DFT results

compound, case, method, remark, "C 1s ΔBE relative to C bound to H, 2 C and Hf in gaseous CpHf[N(CH3)2]3 [eV]"
amorphous SiO2 with 4.1 Si-CH3 per nm², "C atom (in a molecule with no bond to the surface; bonded to H, 2 C and Hf; one of 5 alike) of intact adsorbed HfCp(NMe2)3, coverage 0.69 per nm²", HSE06 ΔSCF on r2SCAN+rVV10 geometries, "not checked against measurements; one small patch, and a learned potential made the glass", -0.76